Crystal	Symmetry	System	Functional	Remark	CBM effective mass [m_0]	experiment
cristobalite-type BAsO₄	I4̄	at 2.5 GPa	PBEsol	-	0.65	-
B2NP	P3m1	-	revPBE	-	0.43	-
B1 BaTe	-	-1% isotropic strain within the (001) plane	r²SCAN	doubtful	0.38	-
w-BN	P6₃mc	at 2.5 GPa	r²SCAN	-	0.40	-
B1 CaS	-	uniaxially strained by -1.2% along [001]	PBEsol	doubtful	0.40	-
GaP	-	-1.6% isotropic strain within the (001) plane	PBEsol	-	0.30	unstrained GaP (zincblende, F-43m): electron mass 0.35 m_e
AlBPSb	P3m1	-	LAK	-	0.28	-
zinc-blende BeS	F4̄3m	uniaxially strained by +0.8% along [111]	r²SCAN	-	0.36	-
argutite (GeO₂)	-	at 1.5 GPa	PBE	-	0.21	-
rock-salt NaF	Fm3̄m	-3% [110] uniaxial strain, lateral dimensions fixed	PBE	-	0.56	-
Sc₂AlN₃	I4/mmm	+4.5% [001] uniaxial strain, lateral dimensions fixed	LDA	doubtful: the gap is so narrow that the bands may be inverted	0.18	-
cubic K3Bi	Fm-3m	at 1 GPa	GLLB-SC	-	0.17	-